{"compound": "In₂Sb₆Se₆Te₅S", "system": "nanosheet", "method": "LAK", "remark": "doubtful: it includes the strain energy of another functional's geometry", "E_mix (reference: InSb₃Se₃Te₃ and InSb₃Se₃S₃ sheets of the same type) [meV/atom]": 20.20}